Calculated properties

According to r²SCAN+rVV10, C4H6FKN2O6S (P-1) has an elastic stiffness constant C11 of 43.4 GPa, an elastic stiffness constant C12 of 13.6 GPa, an elastic stiffness constant C13 of 12.4 GPa, an elastic stiffness constant C22 of 42.9 GPa, an elastic stiffness constant C23 of 14.6 GPa and an elastic stiffness constant C33 of 42.1 GPa.
At the r²SCAN+rVV10 level, triclinic C18H12CuIN6S2 (P-1) shows an elastic stiffness constant C11 of 15.3 GPa, an elastic stiffness constant C12 of 9.2 GPa, an elastic stiffness constant C13 of 11.2 GPa, an elastic stiffness constant C22 of 25.7 GPa, an elastic stiffness constant C23 of 15.6 GPa and an elastic stiffness constant C33 of 24.1 GPa.